Simulation summary

At the r2SCAN+rVV10 level, rhombohedral V3Ru3Si2 in R32, rhombohedral shows a frequency of the highest vanadium-51 nuclear quadrupole resonance (NQR) line of 0.11 MHz.